Computed values

According to RPBE, a single Cu adatom at a close-packed step of Ni(100) has a d_NN(Ni) at the step foot of 2.45 Å, a QTAIM charge at the foot of the step of 0.04 e and a Hirshfeld local magnetic moment magnitude at the bottom of the step of 0.01 Bohr magnetons.